First-principles data

GGA-PBEsol run on Co2Ni3Si10 [Immm], +0.8% uniaxial strain along [010] finished: maximum distance from Si to its first-shell neighbors = 2.738 Å, average strain perpendicular to the loading direction = -0.283 %
GGA-PBE run on GeSi2N4 [Cc], +0.5% uniaxial strain along [010] finished: maximum distance from Si to its first-shell neighbors = 1.788 Å, average strain perpendicular to the loading direction = -0.124 %
LDA run on CeYCo4Si4 [C2/m, monoclinic], +2% isotropic strain within the (001) plane finished: maximum distance from Si to its first-shell neighbors = 2.556 Å, out-of-plane strain normal to (001) = -1.473 %
GGA-PBE run on SiGe3N4O2 [P1] finished: maximum distance from Si to its first-shell neighbors = 1.747 Å
r²SCAN run on HfGe2Si3N8 [C2, monoclinic], -2% isotropic strain within the (001) plane finished: maximum distance from Si to its first-shell neighbors = 1.801 Å, out-of-plane strain normal to (001) = 0.977 %
GGA-PBEsol run on YRu2RhSi2 [Cmmm, orthorhombic] finished: maximum distance from Si to its first-shell neighbors = 2.414 Å
GGA-PBE run on Ta7WC6Si2 [Cm, monoclinic], -0.8% strain applied along the [001] axis finished: maximum distance from Si to its first-shell neighbors = 2.601 Å, average strain perpendicular to the loading direction = 0.277 %
GGA-PBE run on thortveitite-type Y2Si2O7, -0.5% strain applied along the [001] axis finished: maximum distance from Si to its first-shell neighbors = 1.647 Å, average strain perpendicular to the loading direction = 0.166 %